1. CdSe<sub>6</sub>Zn<sub>5</sub> (C222, orthorhombic), Fe atom occupying a Zn lattice site (site 1 of 3), 1 of 10 replaced: PBEsol+SOC computed occupied-unoccupied gap 0.000 eV
2. Bi3CuSiSe7 (P63): MS-B86bl (remark: doubtful: it includes the strain energy of another functional's geometry) formation energy -0.25 eV/atom
3. Y6GaAs2 (P-62m), (10-10) surface, 6.8 Å film: HISS work function Φ 2.78 eV
4. Al<sub>2</sub>Ca<sub>4</sub>Cu<sub>3</sub>Zn<sub>3</sub> (Pm, monoclinic): OFR2 DOS within ~0.4 eV of E<sub>F</sub> 0.457 states/eV per atom
5. H<sub>16</sub>Mg<sub>7</sub>Ti (Fm-3m, cubic), neutral Mg vacancy (site 1 of 2), 24-atom supercell: r2SCAN meta-GGA DOS within ~0.4 eV of E<sub>F</sub> 0.178 states/eV per atom, total magnetic moment per cell 0.675 μB, maximum spin magnetic moment on a single atom 0.328 μB
6. 2H-CuO<sub>2</sub>Sc (P6<sub>3</sub>/mmc, hexagonal), Ge atom occupying an O lattice site, 1 of 16 replaced: MACE-MPA-0 (machine-learned potential) ΔE<sub>sub</sub> 6.30 eV
7. BaCaGeS₄ (P2₁/m), neutral missing Ca atom (v_{Ca}), 56-atom cell, chemical potentials of the pure elements: WC (remark: doubtful: it includes the strain energy of another functional's geometry) formation energy 6.89 eV
8. barium disilicide (R-3m, rhombohedral), As atom occupying a Si lattice site (site 2 of 2), 1 of 16 replaced: r2SCAN meta-GGA length of lattice vector a 4.041 Å, lattice constant c 33.87 Å, average of the 3 shortest interatomic distances from the doping site 2.518 Å, change in cell volume per atom 0.511 %
9. Cu<sub>2</sub>I<sub>3</sub>Rb(100) (Pnma, orthorhombic), 13.9 Å thick: SCAN+rVV10 computed band gap 2.53 eV
10. Hf<sub>4</sub>Mn (I4/m, tetragonal), Ti atom occupying a Hf lattice site, 1 of 20 replaced: DFT (PBEsol) ΔE<sub>sub</sub> -0.01 eV
11. H<sub>4</sub>Na<sub>2</sub>Pd (I4/mmm, tetragonal), neutral Na vacancy, 28-atom supercell: r2SCAN meta-GGA total magnetic moment per cell 1 μB, maximum spin magnetic moment on a single atom 0.117 μB
12. NbMo3 (Fm-3m): SevenNet-0 (machine-learned potential) mean atomic volume 16.4 Å³/atom
13. AgAl<sub>4</sub>Ca<sub>2</sub>Ga<sub>3</sub> (P-4m2, tetragonal): r2SCAN+SOC DOS within ~0.4 eV of E<sub>F</sub> 0.254 states/eV per atom
14. AlLu<sub>2</sub>O<sub>6</sub>Sc (R3, rhombohedral): r2SCAN meta-GGA length of lattice vector a 5.321 Å, lattice constant c 15.51 Å
15. RhTi<sub>3</sub>Zn<sub>2</sub> (P4mm, tetragonal): r2SCAN meta-GGA length of lattice vector a 3.142 Å, lattice constant c 9.244 Å, crystal density 6.867 g/cm^3, mean NN distance 2.671 Å, shortest interatomic distance 2.593 Å
16. YMoO3 (Pnma), (100) surface, 8.8 Å film: HSE12s (remark: not the ground state; doubtful: it includes the strain energy of another functional's geometry) γ<sub>surf</sub> 1.60 J/m^2
17. ordered Ga<sub>0.8</sub>Al<sub>0.2</sub>As(100) (I-4, tetragonal), 13.5 Å thick: r2SCAN meta-GGA conduction band minimum below the vacuum level 3.68 eV
18. strontium diphosphate (C2/m, monoclinic): N12 computed direct band gap 5.557 eV
19. HfAsP (P4/nmm), (100) surface, 10.7 Å film: r2SCAN meta-GGA computed band gap 0.00 eV
20. SrAuBi (F-43m), (110) surface, 7.5 Å film: HSE06 hybrid DFT IP 4.09 eV
21. GeO<sub>8</sub>Zr<sub>3</sub> (I-42m, tetragonal), Fe atom occupying a Ge lattice site, 1 of 4 replaced: r2SCAN meta-GGA ΔE<sub>sub</sub> 2.31 eV
22. Sc2Fe3Cu (P63/mmc), (10-10) surface, 4.2 Å film: r2SCAN+rVV10 work function Φ 3.30 eV
23. CoITe (C2/m, monoclinic), 2D sheet, 3-layer stack: TM IP 4.81 eV
24. CCoLa<sub>2</sub>Mg (P4/mmm, tetragonal), neutral native C interstitial, 30-atom supercell, elemental reference states: HSE06 hybrid DFT (remark: doubtful: it includes the strain energy of another functional's geometry) formation energy -0.21 eV
25. Al<sub>2</sub>InIr<sub>2</sub>NiTi<sub>3</sub> (Amm2, orthorhombic), neutral Ti vacancy (site 1 of 2), 27-atom supercell: DFT (PBEsol) DOS within ~0.4 eV of E<sub>F</sub> 0.573 states/eV per atom
26. Zr3Pt3Al2Ga (Amm2): DFT (PBEsol) mean atomic volume 17.4 Å³/atom
27. GeSc<sub>5</sub>Se<sub>5</sub> (C2/m, monoclinic): r2SCAN meta-GGA formation energy -1.81 eV/atom
28. 1T-zirconium ditelluride (P-3m1, trigonal), Na atom occupying a Zr lattice site, 1 of 9 replaced: optB88-vdW (remark: doubtful: it includes the strain energy of another functional's geometry) ΔE<sub>sub</sub> 2.46 eV
29. As<sub>3</sub>La<sub>4</sub>Se (P2/c, monoclinic): r2SCAN meta-GGA DOS within ~0.4 eV of E<sub>F</sub> 0.275 states/eV per atom
30. InNbTi<sub>2</sub> (Cmcm, orthorhombic): DFT (PBEsol) (remark: without LO-TO splitting) highest phonon wavenumber at q = 0 (without LO–TO splitting) 270 1/cm
31. ordered ZnS<sub>0.4</sub>Se<sub>0.2</sub>Te<sub>0.4</sub>(11-20) (R3m, rhombohedral), 8.1 Å thick: HSE06 hybrid DFT IP 6.03 eV
32. BrCl<sub>5</sub>Rb<sub>2</sub>Ru(100) (I4mm, tetragonal), 3.5 Å thick: WC magnetic moment 0.22 μ_B/atom